Calculated properties

According to PBEsol, In substituting for Ge in Ti₅GeSb₂ (C2/c) (1-in-4 replacement) has a density of states within about 0.4 eV of the Fermi level of 0.903 states/eV per atom. At the HSE06 level, a neutral Sn vacancy in intermetallic LaPtSn (P31m) (cell size N_atoms = 27) shows a density of states within about 0.4 eV of the Fermi level of 0.361 states/eV per atom.